Calculated properties

Calculations on the etch step (*N)SiF3 + HF(g) + HF(g) → *NH + HF(g) + SiF4(g) (HF breaking the last Si-N back bond, with a second HF as the proton's relay; once the site has reacted with 2 HF; the site also has a dative bond) on β-phase Si<sub>3</sub>N<sub>4</sub>(0001) with mixed surface termination, 6.0 NH<sub>2</sub> plus 6.0 NH per nm² (1.50 nm² cell) with HSE06-D3(BJ)//r2SCAN+rVV10 (remark: not checked against measurements; the reference surface relaxed to a lower form) yield a net reaction energy including product desorption, relative to the separated reactants of -0.48 eV, a reaction energy before product desorption, relative to the separated reactants of -1.82 eV and an E<sub>des</sub>,total (both gaseous products) of 1.34 eV.
Calculations on Ba-deficient perovskite BaTiO<sub>3</sub> with 1 Ba-site vacancy and 2 Ba-site Nd per 8 f.u. (lowest arrangement found, stress-free, space group P4mm, pseudocubic axes a ≤ b ≤ c, single domain at 0 K and fixed strain) with DFT (PBEsol) (remark: the same calculation in r2SCAN+rVV10 missed its lab check; the cell is polar, so this may be a frozen ferroelectric's response) yield a mean zero-frequency dielectric permittivity ε(0) of 287, a total (electronic + ionic) dielectric constant along a of 412, a static relative permittivity along the b axis of 412 and a static relative permittivity along the c axis of 35.9.
Calculations on V<sub>Te</sub> in ZnTe (net spin 0 μB at charge +2 and 1 μB at charge +1) with DD-r2SCAN (remark: one charge is never the lowest (negative U); one vibration describes it poorly; such values missed their lab check) yield a Huang–Rhys factor for lattice relaxation after the charge-state change +1 → +2, evaluated in charge state +2 of 99, an effective harmonic phonon energy of the q = +2 potential energy curve in the +2/+1 configuration coordinate diagram of 10 meV, a Huang–Rhys factor for lattice relaxation after the charge-state change +2 → +1, evaluated in charge state +1 of 59, an effective harmonic phonon energy of the q = +1 potential energy curve in the +2/+1 configuration coordinate diagram of 10 meV, a luminescence band width at 0 K for capture of an electron by the defect with charge +2 of 0.10 eV and a PL band width W(0 K) for hole capture by the +1 state of 0.24 eV.
With r2SCAN + T-matrix and Boltzmann transport, we obtain for Co<sub>i</sub> in 4H-SiC (4H polytype, charge +1, 2 unpaired electrons, no free-carrier scattering, 1e20 defects/cm³, averaged over directions) (remark: this method missed its lab check on dopants that give free carriers; the defect's scattering is probably a little low; leaves out scattering by the defect's spin or reorientation) a phonon heat conductivity at a temperature of 200 K of 324 W m⁻¹ K⁻¹, a phonon heat conductivity at a temperature of 400 K of 141 W m⁻¹ K⁻¹ and a phonon heat conductivity at a temperature of 600 K of 95.6 W m⁻¹ K⁻¹.
With rev-vdW-DF2, we obtain for layer of Ni adatoms on the Al-terminated (10-11) surface of Ni<sub>2</sub>Al<sub>3</sub> (1.21 nm² cell) a WF at 0.8 per nm² of 3.97 eV, a mean net charge per adsorbate from Bader analysis, coverage 0.8 per nm² of -1.87 e, a WF at 4.1 per nm² of 4.47 eV, a mean net charge per adsorbate from Bader analysis, coverage 4.1 per nm² of -1.48 e, a WF at 6.6 per nm² of 4.47 eV and a mean net charge per adsorbate from Bader analysis, coverage 6.6 per nm² of -1.38 e.
With HSE06 hybrid DFT, we obtain for the Zr<sub>Al</sub>-O<sub>N</sub> associate in AlN (charge 0, spin 1, about Cs symmetry, nucleus: Zr with 4 N at 2.10 to 2.69 Å and 1 O at 2.21 Å, part of the defect and with the most spin) (remark: hardly checked against measurements for such a metal; the ground state is unsure; much of the isotropic part may be the PAW potential's error; the isotropic part is numerically unsure by about 3 MHz; the orbital term is left out, and may be large; the isotropic part lacks core polarization) a ⁹¹Zr isotropic hyperfine coupling constant of 48.4 MHz.
With RPBE//rev-vdW-DF2, we obtain for the dissociation step *SiF<sub>3</sub>N(CH<sub>3</sub>)<sub>2</sub> → *N(CH<sub>3</sub>)<sub>2</sub> + *SiF<sub>3</sub> on the (0001) facet of Ti<sub>5</sub>Si<sub>3</sub> terminated by both Si and Ti (remark: not checked against measurements; the program warned about an electronic state) a reaction energy with each species adsorbed separately of -0.47 eV.
Calculations on Nb on Cd's site in zinc-blende CdTe (F-43m) (net spin 1 μB at charge +2 and 2 μB at charge +1) with HSE06 + one-dimensional multiphonon theory (remark: other routes probably dominate; depends on where the coupling is taken; such values missed their lab check badly, and real capture can be far faster) yield a hole capture cross-section σ<sub>p</sub> at 300 K via direct multiphonon emission, defect charge q = +1 before capture of 1.6e-22 cm², a hole capture cross-section σ<sub>p</sub> at 150 K via direct multiphonon emission, defect charge q = +1 before capture of 4.2e-23 cm², a hole capture cross-section σ<sub>p</sub> at 450 K via direct multiphonon emission, defect charge q = +1 before capture of 2.6e-22 cm², a direct multiphonon hole capture coefficient at 300 K for the defect in charge state +1 of 2.2e-15 cm³/s and an activation energy of the hole capture cross section near 300 K for charge state +1 of 0.04 eV.
Calculations on the Si<sub>In</sub>-Mo<sub>In</sub> associate in c-In<sub>2</sub>O<sub>3</sub> (charge +2, C1 symmetry, local vibrational mode: the 2nd highest of 4 found about its light atoms) with HSE06 at r2SCAN's lattice (remark: its lab check passed, but had no case like this) yield a harmonic frequency ω of 767 cm^-1.
With r2SCAN with a full core hole, we obtain for an O atom (neighbours Zn at 1.93 Å (which has 4 O), In at 2.07 Å (6 O), In at 2.08 Å (6 O), In at 2.29 Å (6 O)) in amorphous In-Zn mixed oxide with a molar In-to-Zn ratio of 1:1 (defect-free, quenched sample 7, 1 eV broadening, energy scale calibrated to ZnO's measured peak) (remark: not checked against measurements; a learned potential made the glass) a σ<sub>peak</sub> (O K-edge absorption, 1st of 4 peaks) of 0.73 Mb, an O K-edge absorption cross section at the 2nd of 4 peaks of 1.16 Mb, a maximum cross-section of the 3rd of 4 peaks in the O K-edge absorption spectrum of 0.63 Mb and a σ<sub>peak</sub> (O K-edge, peak 4 of 4) of 0.55 Mb.
Calculations on Ir(CO)<sub>2</sub> adsorbate on the Si-terminated (011) surface of IrSi (axis setting b < a < c) precovered with 15.3 Si atoms per nm² (1.57 nm² cell) with rev-vdW-DF2 (remark: the surface itself rearranges; the layer rearranges into a lower form than its reference; an adsorbed state may be short-lived; the layer is metastable) yield a net atoms-in-molecules (AIM) charge of the adsorbate of -0.79 e, an adsorption-induced work function shift Δφ of 0.06 eV and a maximum harmonic vibrational wavenumber of the adsorbate of 2022 cm^-1.
Calculations on a carbon adatom on molybdenum (211) with r2SCAN+rVV10 (remark: the slab's magnetism may be an artefact) yield a shortest interatomic distance to Mo at the equilibrium adsorption site (lowest in energy) of 2.08 angstrom, a z<sub>ad</sub> − z<sub>top</sub>(clean) at the lowest-energy site of 0.42 angstrom, an atoms-in-molecules (AIM) charge at the lowest-energy site of -1.28 e and an adatom spin moment magnitude (Hirshfeld) at the preferred adsorption site of 0.00 μ_B.